Calculations on V5Se2 (#139) with optPBE-vdW yield a calculated band gap of 0.00 eV.
With HSE06, we obtain for MgZnSiAl2 (#107) (+2% strain applied along the [110] axis) a calculated band gap of 0.00 eV.